Computed values

With r2SCAN+rVV10, we obtain for an unsupported 10-cation-layer (110) film of zinc-blende ZnO (space group F-43m) (2×2 slab supercell, top and bottom each binding 3 H2O per 58 Å² cell, (hkl) in the 4.5 × 4.5 × 4.5 Å setting) (remark: not checked against measurements) an average Bader charge on the cations of cation plane 1, counting inwards from the surface (mean of the two sides) of 1.30 e, an average Bader charge on the cations of cation plane 2, counting inwards from the surface (mean of the two sides) of 1.27 e, an average Bader charge on the cations of cation plane 3, counting inwards from the surface (mean of the two sides) of 1.26 e, an average Bader charge on the cations of cation plane 4, counting inwards from the surface (mean of the two sides) of 1.26 e and an average Bader charge on the cations of cation plane 5, counting inwards from the surface (mean of the two sides) of 1.26 e.